With TASK, we obtain for a vacant O site near the interface of orthorhombic-phase Hf0.5Zr0.5O2(100) on amorphous SiO2 (at a depth of 4.4 Å in amorphous SiO2 from interface 1, 2-fold coordinated by Si) (remark: one site in one model; a metastable level in HSE06; the same calculation in HSE06 missed its lab check) a transition level above valence band of orthorhombic Hf0.5Zr0.5O2 (+1/0) of 3.85 eV.